Calculated properties

We ran r2SCAN-D4/SMD//B3LYP-D4 on the aqueous cleavage of the Si-C bond of Si(OH)3-CH2Si(OH)3 (a cluster model of SiC or SiCO) by OH⁻ (3 further explicit waters, etchant at 1 mol/L, associative path) (remark: this method missed its lab check) and found that its Gibbs free energy of the reactant complex relative to the separated reactants at 25 °C is -20.5 kJ mol⁻¹, its first transition-state free energy with respect to infinitely separated reactants (silicon–oxygen bond formation and hydrogen transfer, 25 °C) is 23.2 kJ mol⁻¹, its free energy ΔG of the reaction intermediate referenced to infinitely separated reactants (adduct, 25 °C) is 12.6 kJ mol⁻¹, its ΔG of TS2 vs. separated reactants (Si–C cleavage + H transfer, 25 °C) is 84.2 kJ mol⁻¹ and its Gibbs energy ΔG of the post-reactive complex relative to the reactants at infinite separation (25 °C) is -112.9 kJ mol⁻¹. We ran PBE0-D3(BJ)/SMD//B3LYP-D4 on the oxidative attack of aqueous H2O2, together with NH3, on the Ge–Si bond of the SiGe model cluster GeH2(SiH3)-SiH3 (+3 explicit H2O, [preassociated etchant] = 1 M, stepwise oxidation) (remark: this method missed its lab check) and found that its Gibbs free energy of the reactant complex relative to the separated reactants at 25 °C is 27.2 kJ mol⁻¹, its ΔG_TS1 relative to the sum of the isolated reactants (Si–O bond making, T = 25 °C) is 59.1 kJ mol⁻¹, its free energy ΔG of the first reaction intermediate (scissile bond intact) relative to the separate reactants at 25 °C is 49.9 kJ mol⁻¹, its relative free energy of TS2 at 25 °C (Ge-Si cleavage, separated reactants taken as zero) is 78.9 kJ mol⁻¹, its relative Gibbs free energy of intermediate 2 at 25 °C (bond broken and not replaced, separated reactants = 0) is 59.0 kJ mol⁻¹ and its Gibbs energy ΔG of the post-reactive complex relative to the reactants at infinite separation (25 °C) is -374.7 kJ mol⁻¹. We ran ωB97M-V/C-PCM//B3LYP-D4 on Sc–O bond cleavage in Sc(OH)F(H2O)-OSc(OH)2(H2O) (a cluster model of Sc2O3) by HF2⁻ in aqueous solution (3 added explicit waters, c(etchant) = 1 mol/L, via initial addition of the new group to the metal) (remark: this method missed its lab check; includes the metal's uptake of water; the metal may hold too few waters; forms with a further bridge, which can be much lower, were left out) and found that its Gibbs free energy of the reactant complex relative to the separated reactants at 25 °C is -66.7 kJ mol⁻¹, its ΔG_TS1 relative to the sum of the isolated reactants (Sc–F bond making, T = 25 °C) is -66.8 kJ mol⁻¹, its Gibbs free energy at 25 °C of intermediate Int1 (after the metal binds a new ligand other than water, before bond cleavage) referenced to the infinitely separated reactants is -147.6 kJ mol⁻¹, its ΔG_TS2 relative to the free reactants (Sc-F bond forming, T = 25 °C) is -106.4 kJ mol⁻¹, its Gibbs energy of the 2nd intermediate with respect to the infinitely separated reactants at 25 °C (bond retained, new group other than water coordinated to the metal) is -175.4 kJ mol⁻¹ and its G(TS3, Sc-O breaking) − ΣG(isolated reactants) at 25 °C is -112.4 kJ mol⁻¹. When the aqueous cleavage of the Sn-O bond of Sn(OH)3-OGa(OH)2(H2O) (a cluster model of an oxide of In, Ga, Zn or Sn, such as IGZO or ITO) by HF (3 added explicit waters, c(etchant) = 1 mol/L, via initial addition of the new group to the metal) is calculated with ωB97M-V/SMD//B3LYP-D4 (remark: this method missed its lab check; includes the metal's uptake of water; the metal may hold too few waters; forms with a further bridge, which can be much lower, were left out), the Gibbs free energy of the reactant complex relative to the separated reactants at 25 °C is -62.3 kJ mol⁻¹, the ΔG_TS1 relative to the sum of the isolated reactants (Sn–F bond making, T = 25 °C) is -19.4 kJ mol⁻¹, the intermediate free energy referenced to the free reactants (bond not yet broken, entering group other than water bonded to the metal, 25 °C) is -92.5 kJ mol⁻¹, the relative free energy of TS2 at 25 °C (Sn-O cleavage, separated reactants taken as zero) is -39.7 kJ mol⁻¹ and the Gibbs energy ΔG of the post-reactive complex relative to the reactants at infinite separation (25 °C) is -79.9 kJ mol⁻¹.